With DFT-r2SCAN, we obtain for a free-standing (110) slab, 0.62 nm thick, of cubic cobalt monosilicide [P2₁3, no. 198] (12 atomic layers, both faces Si-terminated and cut 0.58 Å above the next Co/Si layer, with 3.7 N atoms/nm² adsorbed in an ordered layer on the top face) (remark: magnetic here, unlike the bulk, perhaps spuriously; the adsorbed layer is unstable against desorbing as molecules) a perpendicular offset Δz of N above the highest-lying atom of the film of 0.34 Å, a closest contact distance from adsorbed nitrogen to any silicon atom of 1.81 Å and a closest contact distance from adsorbed nitrogen to any cobalt atom of 1.98 Å.